intermetallic Ti2Ni2Ag (No. 127), Nb atom occupying a Ti lattice site, 1 in 12
functional: LDA
density of states within about 0.4 eV of the Fermi energy: 0.911 states/eV per atom

Mg2PbMnO6 (R3), neutral Mg vacancy (site 2 of 2), 40-atom cell
functional: r2SCAN+rVV10
net magnetic moment of the simulation cell (spin only): 10 Bohr magnetons
highest spin moment of any atom: 2.579 Bohr magnetons

ZrTeS4, Br atom occupying a S lattice site (next to 2 Te and 1 Zr) in a sheet, 1 in 48
functional: GGA-PBEsol
WF: 4.8 eV

W2SeTe3 (P-6m2), Bi substituting for W (site 1 of 3), 1 in 12
functional: r2SCANh
remark: doubtful: a missing or small moment may come from starting with too little spin, or none
net magnetic moment of the simulation cell (spin only): 0.000 Bohr magnetons
highest spin moment of any atom: 0.000 Bohr magnetons

hafnium titanium vanadium sulfide Hf2TiV2S10 (No. 164), Fe atom occupying a vanadium lattice site, 1 in 6
functional: PBEsol+DMFT
maximum long-time d-shell magnetic moment in the paramagnetic phase: 1.890 Bohr magnetons
maximum short-time (τ = 0) d-shell moment: 2.333 Bohr magnetons

chalcopyrite silver aluminium selenide (No. 122), Re atom occupying an Al lattice site, 1 in 8
functional: DD-RSH-CAM
computed HOMO-LUMO energy gap ΔEHL: 1.738 eV

CsCl-type AgLa(1 1 0) slab, 8.0 Å film
functional: GGA-PBEsol
WF: 3.0 eV

RuPtNi3Al5 (P4mm), (110) surface, 8.4 Å film
functional: HSE
density of states within about 0.2 eV of the Fermi energy: 0.394 states/eV per atom

SnLiRbBr3Cl3 (No. 1)
functional: HSE
mass density: 3.098 g/cc
mean NN distance: 2.611 Å
a: 6.751 Å
lattice constant b: 6.749 Å
lattice constant c: 7.508 Å
mean bond length at the Cl site for 2-fold coordination: 2.514 Å

intermetallic Ba2GaBi5 (No. 107), Sn atom occupying a Bi lattice site (12-fold site), 1 in 20
functional: HSE
remark: doubtful: it includes the strain energy of another functional's geometry
energy of substitution: -0.3 eV

indium gallium aluminum arsenide InGa3Al2As6 (No. 1), neutral As vacancy defect (site 6 of 6), 24-atom cell, from the pure elements
functional: vdW-DF2
remark: doubtful: it includes the strain energy of another functional's geometry
defect formation energy: 2.5 eV

Cd6SSe5 (No. 65), neutral Cd vacancy defect (site 2 of 4), 24-atom cell, from the pure elements
functional: GGA-PBEsol
defect formation energy: 2.2 eV